Simulation summary

- *CHCHCCHO + *O → *CHCHCCO + *OH on Ru(101̄5): optB88-vdW//rev-vdW-DF2 (remark: the same calculation in rev-vdW-DF2 missed its lab check) ΔE‡ from the separately adsorbed reactants 1.97 eV
- *CH₃CH₂C(O)CHCHCHCHCH + *O → *CH₃CH₂C(O)CHCHCCHCH + *OH on Mo(110): optB88-vdW//rev-vdW-DF2 (remark: the same calculation in rev-vdW-DF2 missed its lab check) ΔE‡ from the separately adsorbed reactants 1.39 eV